First-principles data

Q: What does Boltzmann equation in r2SCAN give for β-RuP4 (space group P-1) (temperature: 300)?
A: The BTE-calculated mean phonon thermal conductivity κ_ph at 300 K using the r²SCAN functional is 27.40 W/(m K), the smallest eigenvalue of the κ_L tensor at 300 K (r2SCAN-BTE) is 25.71 W/(m K), the κ_ph anisotropy ratio (max/min, 300 K, r2SCAN-BTE) is 1.11, the mean relative phonon linewidth at 300 K (BTE, r2SCAN) is 0.30 % and the ratio of coherence conductivity κ_c to total lattice thermal conductivity κ_L at 300 K (BTE with the r2SCAN functional) is 0.48 %.

Task: estimate the Boltzmann equation in r2SCAN result for calcium platinum oxide (CaPt₃O₆) (space group #65) (temperature: 300).
Answer: BTE-calculated mean phonon thermal conductivity κ_ph at 300 K using the r²SCAN functional 42.65 W/(m K), smallest eigenvalue of the κ_L tensor at 300 K (r2SCAN-BTE) 35.38 W/(m K), κ_ph anisotropy ratio (max/min, 300 K, r2SCAN-BTE) 1.42, mean relative phonon linewidth at 300 K (BTE, r2SCAN) 0.58 % and ratio of coherence conductivity κ_c to total lattice thermal conductivity κ_L at 300 K (BTE with the r2SCAN functional) 0.38 %

Q: What does Boltzmann equation in r2SCAN give for Tl₂CuCdScTe₄ (space group #12)?
A: The BTE-calculated mean phonon thermal conductivity κ_ph at 300 K using the r²SCAN functional is 0.31 W/(m K), the smallest eigenvalue of the κ_L tensor at 300 K (r2SCAN-BTE) is 0.17 W/(m K), the κ_ph anisotropy ratio (max/min, 300 K, r2SCAN-BTE) is 2.93, the mean relative phonon linewidth at 300 K (BTE, r2SCAN) is 6.54 % and the ratio of coherence conductivity κ_c to total lattice thermal conductivity κ_L at 300 K (BTE with the r2SCAN functional) is 36.51 %.

Task: estimate the Boltzmann equation in r2SCAN result for Ba₃LaBi₃ intermetallic (space group #161) (temperature: 300).
Answer: BTE-calculated mean phonon thermal conductivity κ_ph at 300 K using the r²SCAN functional 0.94 W/(m K), smallest eigenvalue of the κ_L tensor at 300 K (r2SCAN-BTE) 0.92 W/(m K), κ_ph anisotropy ratio (max/min, 300 K, r2SCAN-BTE) 1.08, mean relative phonon linewidth at 300 K (BTE, r2SCAN) 1.60 % and ratio of coherence conductivity κ_c to total lattice thermal conductivity κ_L at 300 K (BTE with the r2SCAN functional) 14.26 %